Hf5CN4 in #166 | r²SCAN | DOS at EF with SOC 0.26 per eV per atom | binding energy per atom relative to free atoms (SOC included) 7.43 eV per atom